DFT results

formula, symmetry, system, expt., theory, remark, result
barium indium niobate, "P4/mmm, no. 123", -1% biaxial strain in the (001) plane, -, DFT (PBE), -, unit-cell edge length a 4.128 Å; length of lattice vector c 8.591 Å; density 6.561 g/cm3; mean nearest-neighbour distance 2.191 Å; shortest In–X distance (X in the first shell) 2.064 Å; distance from indium to the furthest atom in its first coordination sphere 2.347 Å
rutile (titania), -, +3.6% shear strain between [110] and [001], "unstrained TiO2 (anatase, I41/amd): hole mass = 0.8 m_e (298 K)", vdW-DF, -, harmonic mean of the directional hole effective masses 3.275 m0; strain energy per atom 4.977 meV atom⁻¹; shear stress τ 4.053 GPa
Fe2CoNi, "P4/mmm, no. 123", at 2.5 GPa, -, MEAM (force field), doubtful: it relaxed to a cell whose proportions differ from the given one's by over 8%, mean atomic volume 11.5 Å^3/atom
ZrHfSiGe, "Pmm2, no. 25", -, -, r2SCAN+rVV10, -, calculated band gap Eg 0.00 eV
ScAl3N4, "Cm, no. 8", Cm order with 46% unlike pairs, -, PET-OMAD-S (machine-learned potential), -, mean atomic volume 11.3 Å^3/atom
MnPt2Al, Fm-3m, -, -, DFT (PBE), -, average DOS within approximately ±0.2 eV of the Fermi level 0.498 states/eV per atom; avg. Fermi velocity vF 6.486 10⁵ m/s; degree of spin polarisation around EF -17.76 %; highest spin magnetic moment among all atomic sites 3.764 Bohr magnetons
In2SbBi, P4mm, -, -, r2SCAN+D3(BJ), doubtful: it includes the strain energy of another functional's geometry, formation energy -0.01 eV per atom
ω-Ta, P6/mmm, -, -, DFT (PBE), without LO-TO splitting, highest-frequency Γ mode without LO–TO splitting 149 cm-1
CdIn2SiO6, P4/mmm, at 16 GPa, -, MACE-MPA-0 (machine-learned potential), -, mean atomic volume 11.2 Å^3/atom
HgZnSSe, P3m1, -, -, DFT (PBE), -, formation energy -0.46 eV per atom
hafnium titanate, "I-4m2, no. 119", +1.5% biaxial strain in the (110) plane, -, RPBE, doubtful, CBM effective mass 0.88 m0
In2GaAlN4, "Pm, no. 6", -, -, DFT-LDA, -, CBM effective mass 0.10 m0
LaY2LuO6, "Pm, no. 6", -, -, DFT (PBEsol), without LO-TO splitting, highest-frequency Γ mode without LO–TO splitting 576 cm-1
VFe2Al, "Fm-3m, no. 225", -3% uniaxial strain along [001], -, DFT (PBEsol), without LO-TO splitting, highest-frequency Γ mode without LO–TO splitting 414 cm-1
WCoAl, "P3112, no. 151", -, -, MACE-MPA-0 (machine-learned potential), -, formation energy -0.05 eV per atom
ScVSi2, "Pmn21, no. 31", -2% biaxial strain in the (001) plane, -, DFT (PBE), -, strain energy per atom 11.22 meV atom⁻¹; mean in-plane stress (negative in compression) -5.909 GPa
shandite (Ni3Pb2S2), -, -2% biaxial strain in the (0001) plane, -, AM05+U, -, strain energy per atom 5.625 meV atom⁻¹; mean in-plane stress (negative in compression) -2.639 GPa
4H-silicon carbide, -, -, "SiC (cubic, F-43m): smallest direct gap = 6.0 eV (300 K)", DFT (PBEsol), -, calculated minimum direct band gap 3.244 eV
AgLiCl2, "R-3m, no. 166", -, -, DFT (PBEsol), -, unit-cell edge length a 3.725 Å; length of lattice vector c 18.47 Å; density 4.167 g/cm3; mean nearest-neighbour distance 2.611 Å; shortest Ag–X distance (X in the first shell) 2.719 Å; distance from silver to the furthest atom in its first coordination sphere 2.719 Å
Si5Ge3, "P-43m, no. 215", -1.5% uniaxial strain along [110], -, DFT (r2SCAN), -, min. optical phonon freq. at Γ (imag. as negative) 106.3 cm-1
DyY, "R-3m, no. 166", -, -, LDA (VWN), -, average DOS within approximately ±0.2 eV of the Fermi level 6.265 states/eV per atom; avg. Fermi velocity vF 0.746 10⁵ m/s; degree of spin polarisation around EF -78.47 %; highest spin magnetic moment among all atomic sites 4.715 Bohr magnetons
GeSi2N4, "Pm, no. 6", -0.75% biaxial strain in the (100) plane, -, DFT (PBEsol), doubtful, harmonic mean of the directional hole effective masses 1.259 m0
CaTiCd4Sb4, "P2/m, no. 10", -2.4% uniaxial strain along [010], -, DFT (PBEsol), -, mean atomic volume 25.8 Å^3/atom
YInN2, C2/m, -2% uniaxial strain along [100], -, MACE-MPA-0 (machine-learned potential), -, strain energy per atom 4.649 meV atom⁻¹; uniaxial tensile stress (negative in compression) -5.365 GPa